Q: What does DFT (PBEsol) give for tin on the niobium site in WC-type niobium(III) nitride (1/18 substitution)?
A: The DOS within ~0.4 eV of EF is 0.251 states/eV per atom.

Task: estimate the hybrid DFT (HSE06) result for Yb5Au3 [I4/mcm].
Answer: DOS within ~0.4 eV of EF 0.460 states/eV per atom

Task: estimate the DFT-LDA result for germanium on the aluminum site in Al2Sc6CN [I4/mmm, No. 139] (1/6 substitution).
Answer: DOS within ~0.4 eV of EF 0.387 states/eV per atom

Q: What does BEEF-vdW give for hafnium on the copper site in Cu3Au-type Cu3Pt (1/24 substitution)?
A: The DOS within ~0.4 eV of EF is 0.308 states/eV per atom.

Q: What does hybrid DFT (HSE06) give for Sc2AsO [R-3m]?
A: The DOS within ~0.4 eV of EF is 0.315 states/eV per atom.

Q: What does DFT (PBEsol) give for iridium on the platinum site in AlCuPtRh [F-43m, No. 216] (1/8 substitution)?
A: The DOS within ~0.4 eV of EF is 0.539 states/eV per atom.

Task: estimate the hybrid DFT (HSE06) result for gallium on the gold site in AuRh2Ba5 [Fmmm, No. 69] (1/4 substitution).
Answer: DOS within ~0.4 eV of EF 0.511 states/eV per atom

Task: estimate the rev-vdW-DF2 result for copper on the palladium site (site 2 of 3) in Pd4Zr3 [R-3, No. 148] (1/16 substitution).
Answer: DOS within ~0.4 eV of EF 0.789 states/eV per atom